{"formula": "tetragonal CoFe6Pt", "sg": "P4/mmm, No. 123", "case": "-2.4% [110] uniaxial strain", "xc": "SevenNet-l3i5 (machine-learned potential)", "volume per atom [Å^3/atom]": 12.1}
{"formula": "hexagonal GaN", "sg": "P6_3/mmc, No. 194", "xc": "PW91", "B0 [GPa]": 217, "experiment": "GaN (wurtzite, P63mc): bulk modulus 195 GPa"}
{"formula": "GeSb2Te4", "case": "sheet", "xc": "HSEsol", "remark": "doubtful", "EA [eV]": 4.33}
{"formula": "CaCuOTe", "sg": "Pmmm", "xc": "PBEsol", "formation energy [eV per atom]": -0.72}
{"formula": "trigonal Al2O6SnZn", "sg": "P-3m1, No. 164", "case": "+2% equibiaxial strain in (0001)", "xc": "PBE+D3(BJ)", "remark": "without LO-TO splitting", "highest Γ-point phonon frequency [cm-1]": 827}
{"formula": "monoclinic Ag2FeNiO4", "sg": "C2/c, No. 15", "xc": "PBE+U", "formation energy [eV per atom]": -0.89}
{"formula": "trigonal Al4SSeTe2", "sg": "P3m1, No. 156", "case": "(0001) plane strained biaxially by +3%, remaining dimensions unchanged", "xc": "CHGNet 0.3.0+D3(BJ) (machine-learned potential)", "remark": "without LO-TO splitting", "highest Γ-point phonon frequency [cm-1]": 396}
{"formula": "anatase O2Ti", "sg": "I4_1/amd, No. 141", "xc": "PBE", "calculated Eg [eV]": 2.08, "experiment": "band gap 3.2 eV (anatase)"}